Compound  Method  Remark  Energy relative to the free gas (dissociated and chemisorbed) [eV]
one HF molecule on free-standing monolayer 1H-MoS2 with a vacancy of one Mo and three of its S neighbours (cut from the upper face)  RPBE-D3(0) on r2SCAN+rVV10 geometries  r2SCAN+rVV10 missed its lab check on the few such cases measured; the defect has reconstructed, with an atom moved to another site; one such state, which may not be the lowest  -0.13